Calculated properties

crystal  symmetry  theory  remark  E_mix (ref. Pd₃Zn and Pd₃Hg, both P63/mmc) [meV per atom]
HgPd₆Zn  #187  DFT (PBEsol)  doubtful: it includes the strain energy of another functional's geometry  19.25